CO/Mo5Si3(110) adlayer system with Si termination, in-plane cell area 1.01 nm² | rev-vdW-DF2 (remark: not checked against measurements) | average chemisorption or physisorption energy per adsorbate at 1.0 per nm², negative if bound: -1.63 eV | average chemisorption or physisorption energy per adsorbate at 4.0 per nm², negative if bound: -1.47 eV | average chemisorption or physisorption energy per adsorbate at 5.0 per nm², negative if bound: -1.36 eV | average chemisorption or physisorption energy per adsorbate at 6.0 per nm², negative if bound: -1.28 eV | average chemisorption or physisorption energy per adsorbate at 8.0 per nm², negative if bound: -1.15 eV | average chemisorption or physisorption energy per adsorbate at 9.9 per nm², negative if bound: -1.02 eV